Calculations on LiCuBr2 [P-4m2, No. 115] (biaxial ε∥ = -0.75%, (001) plane) with r²SCAN+D3(BJ) yield an energy relative to the unstrained structure of 0.199 meV/atom and a direction-averaged in-plane stress σip (positive for tension) of -0.179 GPa.
With DFT-PBEsol, we obtain for Al2PAs [P-4m2] (+5.4% shear strain between [100] and [001]) an energy relative to the unstrained structure of 10.81 meV/atom and a shear stress of 2.955 GPa.
With DFT-PBE, we obtain for B2AsSb [P-4m2] (+1% biaxial strain in the (001) plane) an energy relative to the unstrained structure of 2.147 meV/atom and a direction-averaged in-plane stress σip (positive for tension) of 2.324 GPa.
With PET-OMAD-S (machine-learned potential), we obtain for HfSnO4 [Cmmm, No. 65] (biaxial ε∥ = +2%, (001) plane) an energy relative to the unstrained structure of 9.665 meV/atom and a direction-averaged in-plane stress σip (positive for tension) of 6.098 GPa.
With PET-OMAD-S (machine-learned potential), we obtain for Zr3N [R-3c, No. 167] (biaxial ε∥ = -1.5%, (0001) plane) an energy relative to the unstrained structure of 5.738 meV/atom and a direction-averaged in-plane stress σip (positive for tension) of -3.549 GPa.
With MACE-MPA-0 (machine-learned potential), we obtain for SrRuO3 [I4/mcm] (+1.2% biaxial strain in the (001) plane) an energy relative to the unstrained structure of 1.887 meV/atom and a direction-averaged in-plane stress σip (positive for tension) of 1.994 GPa.
Calculations on W3NbS7Se [P3m1] (+2% biaxial strain in the (0001) plane) with r²SCAN+D3(BJ) yield an energy relative to the unstrained structure of 12.56 meV/atom and a direction-averaged in-plane stress σip (positive for tension) of 5.352 GPa.
Calculations on ordered Sn0.5Ge0.5Se0.5Te0.5 [Pmc21, No. 26] (biaxial ε∥ = -1%, (100) plane) with rev-vdW-DF2 yield an energy relative to the unstrained structure of 0.886 meV/atom and a direction-averaged in-plane stress σip (positive for tension) of -0.476 GPa.
Calculations on AgAuTe [Cmcm, No. 63] (under uniaxial strain of -1.5% in the [001] direction) with DFT-PBE yield an energy relative to the unstrained structure of 0.425 meV/atom and a tension-positive uniaxial stress of -0.344 GPa.
With PET-OMat-S (machine-learned potential), we obtain for ordered Cd0.5Zn0.5O [P3m1, No. 156] (biaxial ε∥ = -2%, (0001) plane) an energy relative to the unstrained structure of 5.414 meV/atom and a direction-averaged in-plane stress σip (positive for tension) of -2.975 GPa.
With PET-OMat-S (machine-learned potential), we obtain for HfZr2WF12 [R-3m, No. 166] (under uniaxial strain of +1.5% in the [1-100] direction) an energy relative to the unstrained structure of 0.262 meV/atom and a tension-positive uniaxial stress of 0.389 GPa.
Calculations on MgYAuPb [F-43m] (+1% biaxial strain in the (001) plane) with AM05 (remark: doubtful) yield an energy relative to the unstrained structure of 0.034 meV/atom.
Calculations on ordered In0.5Ga0.5Se0.25Te0.75 [Fmm2, No. 42] (under uniaxial strain of +3% in the [010] direction) with SevenNet-l3i5 (machine-learned potential) yield an energy relative to the unstrained structure of 2.196 meV/atom and a tension-positive uniaxial stress of 0.748 GPa.
Calculations on CuIn5O8 [F-43m, No. 216] (under uniaxial strain of +1% in the [001] direction) with MACE-MPA-0 (machine-learned potential) yield an energy relative to the unstrained structure of 0.386 meV/atom and a tension-positive uniaxial stress of 0.896 GPa.
Calculations on Ba2ScTaO6 [Pmm2, No. 25] (biaxial ε∥ = -2%, (010) plane) with MACE-MPA-0 (machine-learned potential) yield an energy relative to the unstrained structure of 10.77 meV/atom and a direction-averaged in-plane stress σip (positive for tension) of -6.347 GPa.
With PET-OMat-S (machine-learned potential), we obtain for ordered In0.2Ga0.8Sb [R3m, No. 160] (biaxially strained by +2% in the (0001) plane, cell otherwise fixed) an energy relative to the unstrained structure of 7.345 meV/atom and a direction-averaged in-plane stress σip (positive for tension) of 1.827 GPa.